Calculated properties

With vdW-DF-C09, we obtain for AlLu (space group Pm-3m) a density of states within about 0.2 eV of the Fermi energy of 0.393 states/eV per atom, a ⟨vF⟩ of 6.459 10⁵ m/s, an arithmetic mean of the Voigt and Reuss shear moduli of 39.86 GPa, an E_VRH of 101.4 GPa, a stiffness matrix element C11 of 90.65 GPa and a stiffness matrix element C12 of 65.73 GPa.
With GGA-PBEsol, we obtain for AsB4N2P (space group R3m) ([11-20] axis strained uniaxially by +0.8%) a density of states within about 0.2 eV of the Fermi energy of 0.042 states/eV per atom, a strain energy per atom of 0.497 meV per atom and a uniaxial stress (+ tensile, − compressive) of 2.272 GPa.
Calculations on CoW (space group P4/mmm) with vdW-DF2 yield a density of states within about 0.2 eV of the Fermi energy of 0.605 states/eV per atom and a ⟨vF⟩ of 5.332 10⁵ m/s.
Calculations on SSbSc2 (space group R3m) with LDA yield a density of states within about 0.2 eV of the Fermi energy of 0.619 states/eV per atom and a ⟨vF⟩ of 3.034 10⁵ m/s.
With HSE, we obtain for Zr2Zn3Ga (space group Pmm2) a density of states within about 0.2 eV of the Fermi energy of 0.351 states/eV per atom.
Calculations on CrB-type AlHf (space group Cmcm) with r²SCAN yield a density of states within about 0.2 eV of the Fermi energy of 0.517 states/eV per atom and a ⟨vF⟩ of 5.293 10⁵ m/s.
With LDA, we obtain for TiAgAl2 (space group Fm-3m) a density of states within about 0.2 eV of the Fermi energy of 0.885 states/eV per atom and a ⟨vF⟩ of 2.726 10⁵ m/s.
With r²SCAN, we obtain for Rh5Sn (space group R32) a density of states within about 0.2 eV of the Fermi energy of 1.559 states/eV per atom, a ħω_p (directional average) of 3.177 eV, an ωp (basal plane) of 3.111 eV, an intraband plasma frequency ωp (E ∥ c) of 3.304 eV, a directionally averaged resistivity–mean free path product of 11.18 10⁻¹⁶ Ω m² and an in-plane ρ0 × λ (⊥ c) of 11.87 10⁻¹⁶ Ω m².
With LDA, we obtain for Sn4SrY (space group I-4m2) a density of states within about 0.2 eV of the Fermi energy of 0.437 states/eV per atom.
With AM05, we obtain for AsGeNi5 (space group P4/mmm) a density of states within about 0.2 eV of the Fermi energy of 0.612 states/eV per atom.
With r²SCAN, we obtain for BaAu2Si2 (space group I4/mmm) a density of states within about 0.2 eV of the Fermi energy of 0.355 states/eV per atom.
Calculations on FeV2 (space group Fmmm) with PBEsol+SOC yield a density of states within about 0.2 eV of the Fermi energy of 0.995 states/eV per atom, a largest local spin magnetic moment μ_spin of 1.498 Bohr magnetons and a maximum absolute site-resolved orbital moment m_orb of 0.029 Bohr magnetons.
Calculations on TaPSe (space group Immm) with GGA-PBEsol yield a density of states within about 0.2 eV of the Fermi energy of 0.404 states/eV per atom, an arithmetic mean of the Voigt and Reuss shear moduli of 81.85 GPa, an E_VRH of 206.7 GPa, a Poisson's ratio νH in the Hill approximation of 0.262, a longitudinal wave velocity of the polycrystalline aggregate of 5.175 km s⁻¹ and a polycrystalline transverse sound velocity of 2.938 km s⁻¹.
With GGA-PBEsol, we obtain for Au5Nb (space group Cmmm) ([001] axis strained uniaxially by -0.8%) a density of states within about 0.2 eV of the Fermi energy of 0.857 states/eV per atom, a strain energy per atom of 0.081 meV per atom and a uniaxial stress (+ tensile, − compressive) of -0.415 GPa.
Calculations on AsLa4 (space group Pm-3m) with WC yield a density of states within about 0.2 eV of the Fermi energy of 1.843 states/eV per atom.
With HSE, we obtain for B2Nb4SnTe (space group P-6m2) ([11-20] axis strained uniaxially by -2.4%) a density of states within about 0.2 eV of the Fermi energy of 0.332 states/eV per atom, a strain energy per atom of 6.612 meV per atom and a uniaxial stress (+ tensile, − compressive) of -5.644 GPa.
Calculations on tetragonal BMo (+1.6% (100) biaxial strain, out-of-plane dimension fixed) with OFR2 yield a density of states within about 0.2 eV of the Fermi energy of 0.352 states/eV per atom, a strain energy per atom of 11.72 meV per atom and a mean in-plane normal stress in the tension-positive convention of 11.31 GPa.
With HSE, we obtain for Zr7Cr (space group Cmmm) (on the lattice of Ta7Cr) a density of states within about 0.2 eV of the Fermi energy of 0.861 states/eV per atom.
With OFR2, we obtain for CoPdTi4 (space group P4/mmm) a density of states within about 0.2 eV of the Fermi energy of 0.692 states/eV per atom, a near-EF spin polarization of 7.02 % and a largest local spin magnetic moment μ_spin of 0.820 Bohr magnetons.
Calculations on B2CIr2La (space group I4/mmm) with HISS yield a density of states within about 0.2 eV of the Fermi energy of 0.298 states/eV per atom.
With LDA, we obtain for O3RuSr (space group Imma) a density of states within about 0.2 eV of the Fermi energy of 0.665 states/eV per atom, a near-EF spin polarization of -7.30 % and a largest local spin magnetic moment μ_spin of 0.995 Bohr magnetons. Experimentally, O3RuSr (perovskite, Pnma) has an ordered moment of 1.4 μB (for Ru, neutron diffraction).
With r²SCAN, we obtain for Pd3Al (space group P63/mmc) (on the lattice of Ag3Al) a density of states within about 0.2 eV of the Fermi energy of 0.777 states/eV per atom.
Calculations on P2ScTa (space group R-3m) with r²SCAN yield a density of states within about 0.2 eV of the Fermi energy of 0.348 states/eV per atom, a ⟨vF⟩ of 5.493 10⁵ m/s, a ħω_p (directional average) of 4.372 eV, an ωp (basal plane) of 4.705 eV, an intraband plasma frequency ωp (E ∥ c) of 3.617 eV and a directionally averaged resistivity–mean free path product of 15.90 10⁻¹⁶ Ω m².
Calculations on eta-AuSn4 (space group Ccce) ([100] axis strained uniaxially by +3%) with GGA-PBEsol yield a density of states within about 0.2 eV of the Fermi energy of 0.470 states/eV per atom and a uniaxial stress (+ tensile, − compressive) of 1.833 GPa.